Calculated properties

Compound & Space group & Case & Theory & Compression modulus [GPa] \\
\hline
LaAgPb2 & P4/nmm & - & GGA-PBEsol & 59 \\
hexagonal AlBaSi & P$\bar{6}$m2 & at the lattice parameters of BaAlGe & PET-OMAD-S (machine-learned potential) & 42 \\